{"compound": "tetragonal MgTi4Co5", "space_group": "P4/mmm, No. 123", "method": "MS1", "spin polarization P close to the Fermi level [%]": 43.39}
{"compound": "trigonal MnP2Se2", "space_group": "P-3m1, No. 164", "method": "rev-vdW-DF2", "remark": "doubtful", "spin polarization P close to the Fermi level [%]": -24.51}
{"compound": "orthorhombic MnFe8Pt2Pd", "space_group": "Amm2, No. 38", "system": "sheared by +4.5% between the [001] and [010] axes", "method": "HSE06", "remark": "not the ground state", "spin polarization P close to the Fermi level [%]": -48.55, "largest single-site spin moment (m_max) [Bohr magnetons]": 4.091}
{"compound": "orthorhombic KNp2Te6", "space_group": "Immm, No. 71", "method": "PBEsol", "spin polarization P close to the Fermi level [%]": 92.89, "largest single-site spin moment (m_max) [Bohr magnetons]": 3.467}
{"compound": "rhombohedral CsIrF6", "space_group": "R-3m, No. 166", "system": "+0.75% [0001] uniaxial strain", "method": "vdW-DF-C09", "spin polarization P close to the Fermi level [%]": -100, "largest single-site spin moment (m_max) [Bohr magnetons]": 1.167}
{"compound": "tetragonal Lu2Fe2O3Se2", "space_group": "I4/mmm, No. 139", "method": "PBEsol", "spin polarization P close to the Fermi level [%]": -47.05, "largest single-site spin moment (m_max) [Bohr magnetons]": 2.475}
{"compound": "Sc5Fe4Ga", "space_group": "P4/mmm", "method": "r2SCAN", "spin polarization P close to the Fermi level [%]": -50.46, "largest single-site spin moment (m_max) [Bohr magnetons]": 2.568}
{"compound": "Mn5Co3B8", "space_group": "Cm", "method": "PBEsol", "spin polarization P close to the Fermi level [%]": -17.38, "largest single-site spin moment (m_max) [Bohr magnetons]": 1.802}
{"compound": "trigonal Rb2CuNiCl6", "space_group": "P-3m1, No. 164", "method": "PBEsol", "spin polarization P close to the Fermi level [%]": -16.31, "largest single-site spin moment (m_max) [Bohr magnetons]": 1.283}
{"compound": "tetragonal PaAsSe", "space_group": "P4/nmm, No. 129", "method": "r2SCAN", "remark": "doubtful", "spin polarization P close to the Fermi level [%]": 74.41, "Voigt–Reuss–Hill shear modulus [GPa]": 35.50, "Young's modulus (Voigt–Reuss–Hill average) [GPa]": 92.11, "C11 [GPa]": 115.9, "C12 [GPa]": 95.06, "C13 [GPa]": 40.26}
{"compound": "Mn2Co4GeSb", "space_group": "P4/mmm", "method": "PBEsol", "remark": "doubtful", "spin polarization P close to the Fermi level [%]": 56.16}
{"compound": "CoPtNi2", "space_group": "I-4m2", "method": "r2SCAN", "spin polarization P close to the Fermi level [%]": -71.31, "largest single-site spin moment (m_max) [Bohr magnetons]": 2.057}